Calculated properties

Mn at the Σ7 (321)/[-111] symmetric tilt GB in bcc Mo, substituting on the most open Mo site, one solute atom per 0.93 nm²; r2SCAN (remark: this method missed its lab check); segregation energy from a substitutional site in bulk Mo (negative if bound): -0.08 eV